First-principles data

Y2Rh4Zn2B (space group I4/mmm, No. 139) | r²SCAN | formation energy per atom -0.71 eV atom⁻¹
MgSc2VO6 (space group P1, No. 1) | r²SCAN+U | effective mass of holes at an angle of 10° to [111] 7.7 m_e | effective mass of holes at an angle of 18° to [01−1] 12 m_e
Zn2NiF6 (space group C2/m, No. 12) | r²SCAN+U | mean Bader basin volume V_Bader of Zn 8.9 Å^3 | mean Bader basin volume V_Bader of Ni 10.1 Å^3 | mean Bader basin volume V_Bader of F 13.4 Å^3
Ba6Mg5Zn (space group Cmmm, No. 65) | r²SCAN | reflectivity at 450 nm 49 % | reflectivity at 550 nm 57 % | reflectivity at 633 nm 50 % | reflectivity at 650 nm 49 %